Computed values

r2SCAN run on tetragonal Cr5 Ir1 (P4/mmm), neutral missing Cr atom (13-fold site), 24 atoms/cell (remark: doubtful) finished: average DOS within approximately ±0.4 eV of the Fermi level = 0.596 states/eV per atom, spin polarization around the Fermi energy = 68.94 %, net spin magnetization integrated over the cell = 6.805 Bohr magnetons, largest single-site spin moment (m_max) = 2.916 Bohr magnetons
HSE06 run on tetragonal ordered K0.2Na0.8I (I4/mmm) finished: calculated E_gap = 4.58 eV
HSE06 run on orthorhombic C1 Ge1 Ru2 Y1 (Cmcm) finished: average DOS within approximately ±0.4 eV of the Fermi level = 0.412 states/eV per atom, polycrystalline shear modulus in the Voigt-Reuss-Hill approximation = 75.85 GPa, E_Hill = 200.1 GPa, Poisson's ratio ν_H in the Hill approximation = 0.319
r2SCAN run on quadruple perovskite NaCu3V4O12, Cd on the Cu site, 1 in every 6 substituted (remark: doubtful: the cells may differ in a second way, such as a distortion that only some of them made, so their differences needn't come from the stated change) finished: a-axis lattice constant = 7.315 Å, change in average atomic volume = 4.495 %
PBEsol run on rhombohedral Cu5 Rh1 (R32) finished: formation enthalpy = 0.04 eV per atom
HSE06 run on cubic Ir1 Ti1 V2 (110) surface (F-43m), t_film = 6.4 Å finished: workfunction = 4.64 eV
PET-OMat-S (machine-learned potential) run on chalcopyrite copper gallium diselenide (I-42d), Nb on the Ga site, 1 in every 10 substituted finished: energy of substitution = 1.23 eV
HSE06 run on rhombohedral Fe1 La2 Li1 O6 (R-3), S on the O site, 1 in every 24 substituted (remark: not the ground state) finished: calculated largest spacing between adjacent energy levels near the Fermi level = 2.047 eV, calculated ε(lowest unoccupied) − ε(highest occupied) = 2.047 eV, net spin magnetization integrated over the cell = 12 Bohr magnetons, largest single-site spin moment (m_max) = 2.791 Bohr magnetons
r2SCAN run on hexagonal InBi (indium bismuthide) (P-6m2), (11-20) slab, t_film = 5.1 Å finished: specific surface energy = 0.27 J/m2
PBEsol run on Ge1 La4 Sb1, slab model of the (001) surface, thickness ≈ 9 Å, indices referred to the ordered cell, Bi substituted for the outermost Sb finished: workfunction = 3.58 eV
BEEF-vdW run on tetragonal Ag4 Al1 Zn5 (110) surface (P4/mmm), t_film = 7.9 Å finished: workfunction = 4.49 eV
r2SCAN+rVV10 run on orthorhombic Pd1 Rb2 S1 Se1 (100) surface (Imm2), t_film = 7.4 Å finished: calculated E_gap = 0.63 eV
SCAN run on ilmenite NiTiO3 (R-3), Mo substituting for Ti, 25% Mo (remark: not the ground state; doubtful) finished: net spin magnetization integrated over the cell = 6 Bohr magnetons, largest single-site spin moment (m_max) = 1.645 Bohr magnetons
HSE03 run on tetragonal Ru1 Ti3 (110) surface (P4/mmm), t_film = 6.4 Å (remark: doubtful: it includes the strain energy of another functional's geometry) finished: specific surface energy = 2.15 J/m2
PBEsol run on rhombohedral Al1 Fe1 Ir1 Mn1 (R3m), Co on the Fe site, 1 in every 8 substituted (remark: doubtful) finished: average DOS within approximately ±0.4 eV of the Fermi level = 0.693 states/eV per atom, spin polarization around the Fermi energy = -1.80 %, net spin magnetization integrated over the cell = 0.482 Bohr magnetons, largest single-site spin moment (m_max) = 2.880 Bohr magnetons
AM05 run on tetragonal Ag1 Zn4 (I4/mmm) (remark: doubtful) finished: average DOS within approximately ±0.4 eV of the Fermi level = 0.254 states/eV per atom